First-principles data

Q: What does crystal optics for second-harmonic generation (r2SCAN+rVV10's bands, shifted to HSE06's gap) give for LiNbO2 [R3m] (wavelength: 1550)?
A: The walk-off of the best phase-matched direction at 1550 nm is 21.5 degrees, the birefringence at 1550 nm is 1.216 and the shortest phase-matched harmonic is 526 nm.

Q: What does crystal optics for second-harmonic generation (r2SCAN's bands, shifted to HSE06's gap) give for NaAsP2S6 [P1] (wavelength: 1550)?
A: The walk-off of the best phase-matched direction at 1550 nm is 14.8 degrees, the birefringence at 1550 nm is 0.651 and the shortest phase-matched harmonic is 509 nm.